| Crystal | Space group | Case | Functional | Remark | Harmonic mean of the directional hole effective masses [m_0] |
|---|---|---|---|---|---|
| K2SnGeCl6 | Pm | - | DFT-PBEsol | doubtful | 0.740 |
| ordered W0.75Mo0.25O3 | No. 25 | biaxially strained by +0.75% in the (100) plane | DFT-PBEsol | doubtful | 1.651 |